## amorphous gallium-zinc oxide (5:1 Ga:Zn), Ga atom (bonded to 5 O; 3.37 Å from the defect) at interstitial H (charge -1; as a hydroxyl; nearest metals Ga at 2.4 Å, Ga at 2.4 Å, Zn at 2.9 Å, Ga at 2.9 Å and Ga at 3.3 Å)
r2SCAN meta-GGA results
remark: such values missed their lab check; a learned potential made the glass; metals trap two of the electrons, and in HSE06 such forms are almost never as stable as charge +1; the sign means little, as η is near 1
⁷¹Ga quadrupole coupling constant (C_Q): 21.6 MHz
asymmetry ηQ of the quadrupole coupling tensor: 0.90

## initially bare Pd(110), after adsorbing 9.3 Cl per nm², 0.86 nm² cell
r2SCAN+rVV10 results
remark: a rebuilt layer, which a real surface needn't reach; its electronic state is in doubt; r2SCAN+rVV10's magnetism here may be an artefact
initial mean Bader charge on lifted surface Pd with 4 bonds to added Cl: -0.02 e
mean q_Bader(Pd) after modification, lifted surface Pd bonded to 4 added Cl atoms: 0.68 e
average length of the intact Pd–Pd back bonds before surface modification, for a lifted surface Pd that binds 4 added Cl: 2.752 angstrom
average length of the intact Pd–Pd back bonds after surface modification, for a lifted surface Pd bonded to 4 added Cl: 3.331 angstrom